We ran HISS on the (001) surface of Co8Ga [I4/mmm] (5.2 Å film) and found that its calculated band gap is 0.0 eV.
We ran r2SCAN on Ba5Ca [P-62m] and found that its density of states within about 0.2 eV of the Fermi level is 1.472 states/eV per atom.